First-principles data

| crystal | method | result |
|---|---|---|
| tetragonal SrMoO₄(001) on a rhombohedral LiCoO₂(101̄4) substrate | r²SCAN+rVV10 with HSE06 band edges | valence offset (film less substrate) -1.98 eV; conduction offset (film less substrate) -1.06 eV |
| cubic MgSe₂(110)/cubic GaN(110) stack, fit 2 | r²SCAN+rVV10 | work of separation 0.921 J/m²; shortest distance across 1.89 Å; interface dipole 0.538 eV |